DFT results

## Fe2Ir [Cmcm], (001) surface, 8.0 Å film
r2SCAN results
remark: not the ground state
density of electronic states g(E) within roughly 0.2 eV on either side of the Fermi level: 1.009 states/eV per atom
spin polarization around the Fermi energy: -22.46 %
largest on-site spin moment: 2.998 Bohr magnetons

## CrPd5Ru3 [Imm2]
AM05 results
density of electronic states g(E) within roughly 0.4 eV on either side of the Fermi level: 1.087 states/eV per atom

## CsSrSbBr6 [P312], (11-20)-oriented surface, 3.8 Å thin film
r2SCAN results
E_surf: 0.19 J/m^2

## Ga5Al3TeSe7 [P3m1], P substituting for Se (site 3 of 7), 1 in 21
r2SCAN+D3(BJ) results
unit-cell edge length a: 3.800 angstrom
lattice parameter c: 32.13 angstrom
average distance from the dopant site to its 3 nearest neighbors: 2.322 angstrom
change in average atomic volume: -1.081 %

## PdAgS4 [P2/c]
PBEsol results
mean atomic volume: 18.6 Å³ per atom

## Y2Al3Si2 [C2/m]
mBEEF results
density of electronic states g(E) within roughly 0.2 eV on either side of the Fermi level: 0.271 states/eV per atom

## K2MgH4 [I4/mmm], (001)-oriented surface, 20.1 Å thin film
PBEsol+D3 results
computed minimum vertical band gap: 2.877 eV

## wurtzite cuprous hydride, (11-20)-oriented surface, 7.1 Å thin film
LDA results
EA: 4.05 eV

## AgCu [P21/m], (001) surface, 6.0 Å film
GAM results
density of electronic states g(E) within roughly 0.2 eV on either side of the Fermi level: 0.258 states/eV per atom

## Pd5BiSe2, Sb substituting for Bi in a sheet, 1 in 4
PBEsol results
workfunction: 4.69 eV

## In5GaAlP7 [R3m], neutral P-site vacancy (VP) (site 7 of 7), 42-atom host supercell
PBEsol results
remark: doubtful: the moment doesn't fit the electron count, so bands are partly filled on this k-mesh
cell spin magnetic moment: 0.766 Bohr magnetons
largest on-site spin moment: 0.080 Bohr magnetons

## MnFeGa12 [Amm2], Al incorporated on the Ga sublattice (AlGa) (next to 1 Fe and 10 Ga), 1 out of 24
HSE06 results
remark: doubtful: it includes the strain energy of another functional's geometry
substitutional energy: -0.27 eV

## In4AlP4As [Imm2], Cd incorporated on the In sublattice (CdIn) (site 3 of 4), 1 out of 12
HSE06 results
remark: doubtful: it includes the strain energy of another functional's geometry
substitutional energy: 1.43 eV

## CaYAgAl [F-43m]
PBEsol results
density of electronic states g(E) within roughly 0.4 eV on either side of the Fermi level: 0.593 states/eV per atom

## Ba2HfO4 [I4/mmm], (001)-oriented surface, 20.0 Å thin film
PBEsol results
remark: doubtful: the cell, or its vacuum, may be too small for this result
EA: 0.85 eV

## Hf2ZrTiO8 [C2/m], neutral Zr antisite on the Hf site (ZrHf), 36-atom host supercell
PBEsol results
average displacement of first-nearest-neighbor atoms away from the defect site: 0.011 angstrom
maximum host-atom displacement: 0.013 angstrom

## MoPt2Si2Ge [Pmc2_1], (110)-oriented surface, 9.8 Å thin film
r2SCAN results
workfunction: 4.81 eV

## TcPtO4 [P2_1/c]
PBEsol results
computed band gap Eg: 0.00 eV

## TiRh5 [Cmmm]
r2SCAN results
density of electronic states g(E) within roughly 0.2 eV on either side of the Fermi level: 1.023 states/eV per atom

## GeCr2VSe2S4 [P1]
PBEsol results
mean atomic volume: 17.9 Å³ per atom

## Al2PAs [P-6m2], Ge incorporated on the As sublattice (GeAs), 1 out of 9
TM results
density of electronic states g(E) within roughly 0.4 eV on either side of the Fermi level: 0.209 states/eV per atom

## Zr2ZnC [Cmcm], (001)-oriented surface, 9.1 Å thin film
PET-OMAD-S (machine-learned potential) results
E_surf: 1.65 J/m^2

## BiSbSeTe2 [Cm], 2D slab, number of layers: 2
r2SCAN+D3(BJ) results
computed band gap Eg: 0.66 eV

## Nb3Al2C [P4_132]
revTPSS results
computed HOMO-LUMO energy gap ΔEHL: 0.000 eV

## LaCo2Zn5 [Immm], neutral La vacancy, 32-atom cell
r2SCAN+rVV10 results
density of electronic states g(E) within roughly 0.4 eV on either side of the Fermi level: 0.639 states/eV per atom

## HfTaN [P4/nmm]
r2SCAN+D3(BJ)+SOC results
remark: doubtful: it includes the strain energy of another functional's geometry
formation energy per atom: -1.27 eV per atom

## InGa2As3 [C222_1]
HSE06 results
computed minimum vertical band gap: 0.858 eV

## Hf2Mn3Fe [P63/mmc], (10-10) surface, 4.2 Å film
PBEsol results
density of electronic states g(E) within roughly 0.2 eV on either side of the Fermi level: 1.177 states/eV per atom
spin polarization around the Fermi energy: 10.85 %
largest on-site spin moment: 3.099 Bohr magnetons

## Sc4Li2AlGa3 [Amm2]
HSE06 results
density of electronic states g(E) within roughly 0.4 eV on either side of the Fermi level: 0.560 states/eV per atom
mixing energy relative to Sc2LiGa2 and Sc2LiAl2 in the P4/mbm structure: 0.470 meV/atom

## Ti3InS6 [P-3m1], As incorporated on the S sublattice (AsS) (site 1 of 3), 1 out of 18
r2SCAN+rVV10 results
unit-cell edge length a: 3.421 angstrom
lattice parameter c: 19.49 angstrom
average distance from the dopant site to its 3 nearest neighbors: 2.613 angstrom
change in average atomic volume: 0.482 %

## LaZrCu [Cmcm], (001)-oriented surface, 12.3 Å thin film
HSE06 results
workfunction: 3.42 eV

## Na4CuAgCl6 [Cmmm]
M06-SX results
remark: doubtful: it includes the strain energy of another functional's geometry
mixing energy relative to Na2AgCl3 and Na2CuCl3 in the I4/mmm structure: 1.281 meV/atom